r2SCAN+rVV10 predicts that the reaction O-H* + Si(NCO)4 → O-Si(NCO)3* + HNCO at a full inhibitor layer of (dimethylamino)trimethylsilane (bound by SiMe3(NMe2) + H* → SiC3H9* + C2H7N; 0.7 per nm²) on amorphous SiO₂ with a methylated surface, used as a model of SiOCH, having 2.8 Si-CH₃ and 1.4 OH per square nanometer (lateral cell area: 1.45 nm²) (remark: one patch of a glass that a learned potential made; the slab may have a lower form) has a transition-state H–N distance (reacting atoms) of 1.40 Å, a transition-state Si–O distance (reacting atoms) of 1.76 Å, a transition-state O–H distance (reacting atoms) of 1.10 Å and a transition-state Si–N distance (reacting atoms) of 2.13 Å.

r2SCAN+rVV10 predicts that the reaction O-H* + Hf(NMe2)4 → O-Hf(NMe2)3* + HNMe2 (Hf(NMe2)4 = tetrakis(dimethylamido)hafnium) at a full inhibitor layer of butanoic acid (bound by nPrCOOH + OH* → C4H7O2* + H2O; 5.0 per nm²), less one molecule per cell, on a-HfO₂ with an OH site density of 6.7 sites/nm² (lateral cell area: 1.19 nm²) (remark: a surface atom is drawn up, over an unknown barrier; an unconfirmed saddle; one patch of a glass that a learned potential made) has a transition-state H–N distance (reacting atoms) of 1.40 Å, a transition-state Hf–O distance (reacting atoms) of 2.19 Å, a transition-state O–H distance (reacting atoms) of 1.14 Å and a transition-state Hf–N distance (reacting atoms) of 2.29 Å.